DFT results

## Fm-3m Au(110) on Pnma NdScO3(001)
r²SCAN+rVV10 results
shortest interfacial contact distance: 2.15 Å
interfacial dipole: 0.784 eV

## P63/mcm Ti5Si3(10-10) on Fm-3m TiC(100), fit 2
r²SCAN+rVV10 results
ideal work of separation: 3.36 J/m²
shortest interfacial contact distance: 2.07 Å
contact potential difference: -0.963 eV

## WC(11-20) [P-6m2]/ScAlN2(100) [Pmc21] [wurtzite (11-20)], fit 2
r²SCAN+rVV10 results
shortest interfacial contact distance: 2.18 Å
interfacial dipole: 0.257 eV

## interface of In0.125Ga0.875Sb with InAs on GaSb(001)
HSE06+SOC results
band offset CBM(InAs) − CBM(In0.125Ga0.875Sb): -0.807 eV
band offset VBM(In0.125Ga0.875Sb) − VBM(InAs): 0.616 eV
calculated bandgap of In0.125Ga0.875Sb: 0.453 eV
calculated bandgap of InAs: 0.263 eV